Within r2SCAN, Mg2Al2Ge2O9 (P-3c1) is found to have a V/N of 9 Å³ per atom. Ga4Pt3K (P4/mmm, No. 123) was studied in r2SCAN, where its modulus of elasticity in shear equals 23 GPa and its modulus of elasticity in tension equals 63 GPa.